Calculated properties

Compound  Space group  Case  Functional  Remark  Result
Zn2SeSF2  P1  -  r2SCAN+D3(BJ)  doubtful: it includes the strain energy of another functional's geometry  mixing energy relative to ZnSeF and ZnSF in the C2 structure 2.380 meV/atom
InBiO2  P63/mmc  -3.6% biaxial strain in the (11-20) plane  DFT (PBEsol)  -  electronic DOS in a window of about ±0.2 eV centered on the Fermi energy 0.149 states/eV per atom; mean in-plane stress σ∥ (positive = tensile) -8.685 GPa
Rb2CdF2Br2  I4/mmm  -  DFT (r2SCAN)  -  low-frequency dielectric constant 6.4
PdTeSe  Pmn21  -  DFT (PBEsol)  -  intrinsic resistivity at 300 K 58.1 μΩ·cm
GeS2O8  C2/m  -  r2SCAN+D3(BJ)  -  calculated band gap 4.49 eV
H2InBr5  P1  -  DFT (LDA)  doubtful: it includes the strain energy of another functional's geometry  enthalpy of formation -0.76 eV atom⁻¹
GaAl2BSb4  Amm2  -  DFT (r2SCAN)  -  density ρ 4.891 g/cc; average nearest-neighbor distance 2.488 Å; lattice parameter a 4.189 Å; b lattice parameter 8.405 Å; cell parameter along the c axis 11.99 Å; first-shell ⟨d⟩ at the Sb site 2.543 Å
Ag4Al  C2/m  -  DFT (r2SCAN)  -  intrinsic resistivity at 300 K 5.5 μΩ·cm
Zr3RhGa5  P-62m  -  DFT (PBEsol)  without LO-TO splitting  highest optical phonon frequency at Γ 242 cm^-1
Pt6AuAs  Fm-3m  -  PET-OMat-S (machine-learned potential)  -  enthalpy of formation 0.01 eV atom⁻¹
AuAg2In  P4/mmm  -  DFT (LDA)  -  frequency of the lowest Γ-point optical mode (negative values denote imaginary frequencies) 82.14 cm^-1
In2Ga4SbP5  Cm  -  DFT (r2SCAN)  -  V/N 23.2 Å³/atom
TiWSi  P4/nmm  -  optB88-vdW  -  V/N 15.9 Å³/atom
InY4Zn2Al  R-3m  -  SG4  -  electronic DOS in a window of about ±0.2 eV centered on the Fermi energy 0.655 states/eV per atom
half-Heusler ZrIrAs  -  -  hybrid DFT (HSE06)  -  calculated band gap 1.18 eV
Rb2P2SO5  Imm2  -  DFT (PBEsol)  without LO-TO splitting  highest optical phonon frequency at Γ 1222 cm^-1
Zr4PdPtSi4  C2/m  -  WC  doubtful: it includes the strain energy of another functional's geometry  mixing energy relative to Zr2PtSi2 and Zr2PdSi2 in the Immm structure -1.385 meV/atom
TiCrN  P4/nmm  -  RPA@r2SCAN  -  enthalpy of formation -1.15 eV atom⁻¹
NbTaSi  I4/mmm  -  DFT (PBEsol)  -  electronic DOS in a window of about ±0.4 eV centered on the Fermi energy 0.551 states/eV per atom; largest normal-mode wavenumber at the simulation cell's Brillouin-zone center 391.3 cm^-1
CuAu-ordered copper aluminum diselenide  P-4m2  -  PBEsol+D3  -  enthalpy of formation -0.59 eV atom⁻¹
Nb4Ir4Ga2BiSb  I-4  -  HSEsol  -  frequency of the lowest Γ-point optical mode (negative values denote imaginary frequencies) 97.18 cm^-1
Na2SrSiO4  I-42m  -  DFT (PBEsol)  -  average high-frequency dielectric constant 2.954; n_avg (long-wavelength limit, mean over directions) 1.719; ne − no 0.060
CsKS  F-43m  -  DFT (r2SCAN)  -  V/N 40.3 Å³/atom
ordered AlP0.5Sb0.5  P3m1  +3% uniaxial strain along [11-20]  DFT (r2SCAN)  -  total energy per atom referenced to zero strain 6.938 meV/atom; stress along the uniaxial loading direction (positive for tension) 2.950 GPa
Rb2MoF4Br2  I4/mmm  -  r2SCAN+rVV10  -  largest on-site spin moment 1.196 Bohr magnetons
W2Cr3Si  Amm2  -  DFT (r2SCAN)  -  enthalpy of formation 0.10 eV atom⁻¹
Ca4ZnCuO6  C2/m  -  PBEsol+SOC  -  net spin moment 0.08 Bohr magnetons per atom
NbTaWMo  Pmmm  -  DFT (LDA)  doubtful: it includes the strain energy of another functional's geometry  enthalpy of formation -0.10 eV atom⁻¹
HfV2N  P4/nmm  -  SevenNet-l3i5 (machine-learned potential)  -  GH 75.38 GPa; isotropic Young's modulus in the Voigt–Reuss–Hill (VRH) scheme 200.1 GPa; elastic modulus C11 331.3 GPa; elastic modulus C12 185.2 GPa; elastic modulus C13 102.8 GPa; elastic modulus C33 310.0 GPa
PtAg2Cu  Cmmm  on the lattice of PtPd2Cu  DFT (PBEsol)  -  electron-phonon coupling constant λ 0.119; electron mean free path (EMFP) at 300 K 36.42 nm
half-Heusler MgNiSb  -  -  DFT (r2SCAN)  -  V/N 18.3 Å³/atom
TiTaGe2As2  P4mm  -  DFT (LDA)  -  V/N 16.2 Å³/atom